DFT results

When solid Co(C8H15N2O)2 (C8H15N2O has SMILES CC([O-])=C(C)N=NC(C)(C)C) (P21212 molecular crystal, primitive cell of 6 formula units) is calculated with rev-vdW-DF2, the density is 1.332 g/cm3, the minimum lattice parameter, min(a, b, c) is 8.045 Å, the intermediate unit cell dimension is 11.102 Å and the longest lattice parameter is 30.929 Å. We ran r2SCAN+rVV10 on polar orthorhombic (Pca21) Hf0.5Zr0.5O2 with Ga on 3.12% of the cation sites and F on 1.56% of the anion sites (stress-free, one quasi-random Zr16Hf15GaO63F cell) and found that its density is 8.114 g/cm3 and its effective polar-mode frequency is 306 1/cm. When solid Ag3(C5HF6N2)3 (C5HF6N2 has SMILES FC(F)(F)c1cc(C(F)(F)F)[n-]n1) (molecular crystal, space group P-1, 2 formula units per primitive cell, an ordered model of a disordered crystal) is calculated with rev-vdW-DF2, the density is 2.723 g/cm3 and the lowest optical phonon frequency ω_opt(Γ) is 18 1/cm. We ran rev-vdW-DF2 on solid Co(C7H9N)2(hfac)2 (C7H9N has SMILES CCc1ccncc1) (molecular crystal, P21/c, Z = 2 (primitive cell), ordered model of the disordered structure) and found that its density is 1.681 g/cm3 and its lattice parameter along the unique axis is 8.959 Å.